{"compound": "Au2HgSiS3Se", "space_group": "#8", "system": "lattice parameters set to Ag2HgSiS3Se values", "method": "DFT-PBEsol", "remark": "doubtful", "mean distance from the Au site to its 4 nearest neighbours [Å]": 2.642}
{"compound": "TiMo3Se2Te6", "space_group": "#156", "method": "LAK", "density of states within about 0.4 eV of the Fermi level [states/eV per atom]": 0.234}